Simulation summary

PET-MAD-S 1.6 (machine-learned potential) run on LuAlCO (P63mc, no. 186) finished: lowest Γ-point phonon frequency excluding acoustic modes (imaginary reported as negative) = 77.97 cm-1, κl,avg (300 K) = 20.89 W/mK, κL perpendicular to c at 300 K = 21.99 W/mK, lattice thermal conductivity κL along c at 300 K = 18.68 W/mK, Tr(κL)/3 at 300 K with zero isotopic mass variance = 20.91 W/mK